AgErRaTe3 (space group Cmcm)
functional: r2SCAN+rVV10 shifted to the HSE06 gap
refractive index at 589 nm (along a): 3.13
refractive index at 589 nm (along b): 3.09
refractive index at 589 nm (along c): 3.15

Zr2I3Cl3 (space group P-62m)
functional: r2SCAN+rVV10 shifted to the HSE06 gap
refractive index at 589 nm (across c): 2.14
refractive index at 589 nm (along c): 0.77

C7H15N3O6 (space group P1)
functional: r2SCAN+rVV10 shifted to the HSE06 gap
refractive index at 589 nm (at 20° from c): 1.52
refractive index at 589 nm (at 40° from b): 1.64
refractive index at 589 nm (at 14° from a): 1.67

Al2O3 (space group R-3)
functional: r2SCAN shifted to the HSE06 gap
refractive index at 589 nm (across c): 1.71
refractive index at 589 nm (along c): 1.69
measured: Al2O3 (corundum, R-3c): refractive index = 1.762 (single crystal, at 589 nm, along c, synthetic); Al2O3 (phase not stated): refractive index = 1.768 (in the basal plane, within 550-650 nm)

PtCs2Po2 (space group Immm)
functional: r2SCAN+rVV10 shifted to the HSE06 gap
refractive index at 589 nm (along a): 4.08
refractive index at 589 nm (along b): 3.32
refractive index at 589 nm (along c): 2.44

ordered Rb1.5K0.5MgSn (space group Pm)
functional: r2SCAN shifted to the HSE06 gap
refractive index at 589 nm (at 50° from a): 3.78
refractive index at 589 nm (at 36° from c): 2.28
refractive index at 589 nm (along b): 3.85

ordered Sr0.5Ca1.5NBr (space group Pm)
functional: r2SCAN shifted to the HSE06 gap
refractive index at 589 nm (along a): 2.17
refractive index at 589 nm (along b): 2.17
refractive index at 589 nm (perpendicular to the ab plane): 2.20

CH4N6 (space group P2_1/c)
functional: r2SCAN+rVV10 shifted to the HSE06 gap
refractive index at 589 nm (at 7° from a): 1.50
refractive index at 589 nm (along b): 1.82
refractive index at 589 nm (nearly perpendicular to the ab plane): 1.84

Cu2NaRb3F9 (space group P-3m1)
functional: r2SCAN shifted to the HSE06 gap
refractive index at 589 nm (across c): 1.50
refractive index at 589 nm (along c): 1.56

AgLi2Br2Cl (space group Cmc2_1)
functional: r2SCAN+rVV10 shifted to the HSE06 gap
refractive index at 589 nm (along a): 1.77
refractive index at 589 nm (along b): 1.76
refractive index at 589 nm (along c): 1.77

Zn3(PO4)2·4H2O (space group P-1)
functional: r2SCAN shifted to the HSE06 gap
refractive index at 589 nm (at 35° from b): 1.60
refractive index at 589 nm (at 34° from a): 1.61
refractive index at 589 nm (at 18° from c): 1.64

C17H19NO2 (space group P2_1)
functional: r2SCAN+rVV10 shifted to the HSE06 gap
refractive index at 589 nm (at 27° from a): 1.74
refractive index at 589 nm (along b): 1.76
refractive index at 589 nm (at 32° from c): 1.98

PaScGe2O8 (space group I-4m2)
functional: r2SCAN shifted to the HSE06 gap + spin-orbit coupling
refractive index at 589 nm (across c): 1.97
refractive index at 589 nm (along c): 2.04

Cs2TeBr4Cl2 (space group I4/mmm)
functional: r2SCAN+rVV10 shifted to the HSE06 gap
refractive index at 589 nm (across c): 2.38
refractive index at 589 nm (along c): 2.13

Sc7NiBr12 (space group R-3)
functional: r2SCAN+rVV10 shifted to the HSE06 gap
refractive index at 589 nm (across c): 2.75
refractive index at 589 nm (along c): 1.94

NiTi2O10P2 (space group P2_1/c)
functional: r2SCAN+U shifted to the HSE06 gap
refractive index at 589 nm (at 12° from a): 1.87
refractive index at 589 nm (along b): 1.89
refractive index at 589 nm (at 13° from c): 2.08

SnPbLi2Cl6 (space group R3)
functional: r2SCAN shifted to the HSE06 gap + spin-orbit coupling
refractive index at 589 nm (across c): 2.10
refractive index at 589 nm (along c): 2.07

HfLi2Rb2Te4 (space group C222)
functional: r2SCAN+rVV10 shifted to the HSE06 gap
refractive index at 589 nm (along a): 2.43
refractive index at 589 nm (along b): 2.46
refractive index at 589 nm (along c): 2.40

CoNiZnF6 (space group P-31c)
functional: r2SCAN+U shifted to the HSE06 gap
refractive index at 589 nm (across c): 1.58
refractive index at 589 nm (along c): 1.55

ScRb5O4 (space group Pmmn)
functional: r2SCAN shifted to the HSE06 gap
refractive index at 589 nm (along a): 1.74
refractive index at 589 nm (along b): 1.74
refractive index at 589 nm (along c): 1.71

ZrTlFr2OF5 (space group I4mm)
functional: r2SCAN shifted to the HSE06 gap
refractive index at 589 nm (across c): 1.68
refractive index at 589 nm (along c): 1.79

β-Li3N
functional: r2SCAN shifted to the HSE06 gap
refractive index at 589 nm (across c): 2.18
refractive index at 589 nm (along c): 2.36
measured: Li3N (P6/mmm): refractive index = 2.12 (at 589 nm), refractive index = 2.12 (at 589 nm, only one index listed)

Ni3Ta2S8 (space group Pbam)
functional: r2SCAN shifted to the HSE06 gap
refractive index at 589 nm (along a): 3.40
refractive index at 589 nm (along b): 3.12
refractive index at 589 nm (along c): 3.87

RaGdAgTe3 (space group Cmcm)
functional: r2SCAN+rVV10 shifted to the HSE06 gap
refractive index at 589 nm (along a): 3.08
refractive index at 589 nm (along b): 3.15
refractive index at 589 nm (along c): 3.27